C10H10Cl6IN2P (C2/m)
functional: SOGGA
remark: doubtful: it includes the strain energy of another functional's geometry
formation energy: -0.19 eV per atom